Computed values

[B2GP-PLYP-D3(BJ)//ωB97X-D3(BJ)] dissociation of gaseous SiCl(NCO) into SiCl and NCO (remark: not checked against measurements): dissociation energy at 0 K = 4.81 eV
[ωB97M-V//ωB97X-D3(BJ)] dissociation of gaseous Y(SiH3)3 into Y(SiH3)2 and SiH3 (remark: not checked against measurements): dissociation energy at 0 K = 2.48 eV
[ωB97M-V//ωB97X-D3(BJ)] reaction FeCl2(g) → FeCl(g) + Cl(g) (remark: not checked against measurements; a ground state's spin is unsure): dissociation energy at 0 K = 4.81 eV
[PBE0-D3(BJ)//ωB97X-D3(BJ)] reaction V(OH)(g) → V(g) + OH(g) (remark: not checked against measurements; a ground state's spin is unsure): dissociation energy at 0 K = 4.71 eV
[PBE0-D3(BJ)//ωB97X-D3(BJ)] gas-phase dissociation Ga(C5Me5)Me → GaMe + C5Me5 (remark: not checked against measurements): dissociation energy at 0 K = 1.10 eV
[PBE0-D3(BJ)//ωB97X-D3(BJ)] reaction TiFCl2(g) → TiFCl(g) + Cl(g) (remark: not checked against measurements): dissociation energy at 0 K = 4.65 eV
[PBE0-D3(BJ)//ωB97X-D3(BJ)] the gas-phase dissociation FeBr(CO)4 → Fe(CO)4 + Br (remark: not checked against measurements; a ground state's spin is unsure): dissociation energy at 0 K = 2.65 eV
[PBE0-D3(BJ)//ωB97X-D3(BJ)] gas-phase dissociation In(NMe2)2 → In(NMe2) + NMe2 (remark: not checked against measurements): dissociation energy at 0 K = 0.59 eV
[r²SCAN-D4//ωB97X-D3(BJ)] reaction SeBr(g) → Se(g) + Br(g) (remark: not checked against measurements): dissociation energy at 0 K = 2.50 eV
[B2GP-PLYP-D3(BJ)//ωB97X-D3(BJ)] reaction InCl2Br(g) → InCl2(g) + Br(g) (remark: not checked against measurements): dissociation energy at 0 K = 3.15 eV
[ωB97M-V//ωB97X-D3(BJ)] the gas-phase dissociation LuOCl → LuCl + O (remark: not checked against measurements): dissociation energy at 0 K = 5.41 eV
[B2GP-PLYP-D3(BJ)//ωB97X-D3(BJ)] gas-phase dissociation Zn(tBu) → Zn + tBu (remark: not checked against measurements): dissociation energy at 0 K = 0.27 eV
[CCSD(T)//ωB97X-D3(BJ)] reaction NiO(g) → Ni(g) + O(g) (remark: not checked against measurements; some of this molecule's thresholds have a large triples correction): dissociation energy at 0 K = 4.07 eV
[PBE0-D3(BJ)//ωB97X-D3(BJ)] gas-phase dissociation NbCl4(NHMe) → NbCl3(NHMe) + Cl (remark: not checked against measurements): dissociation energy at 0 K = 3.01 eV
[r²SCAN-D4//ωB97X-D3(BJ)] the gas-phase dissociation GeHBr → GeBr + H (remark: not checked against measurements): dissociation energy at 0 K = 2.69 eV
[PBE0-D3(BJ)//ωB97X-D3(BJ)] gas-phase dissociation ZrMeCl2 → ZrMeCl + Cl (remark: not checked against measurements; a ground state's spin is unsure): dissociation energy at 0 K = 5.31 eV